Computed values

## beta-NaS, biaxially strained by +1% in the (0001) plane
PBE0@PBE results
calculated band gap: 3.13 eV

## PbLa2SnO6 in R3, #146
PBEsol results
mean atomic volume: 16.0 Å3/atom

## Ru2AlSi in Fm-3m, #225, -0.5% strain applied along the [110] axis
HSE06 results
remark: without LO-TO splitting
top zone-centre optical mode: 367 1/cm

## HfTiSe4 in C2/m
OFR2 results
remark: doubtful: it includes the strain energy of another functional's geometry
E_f: -1.33 eV per atom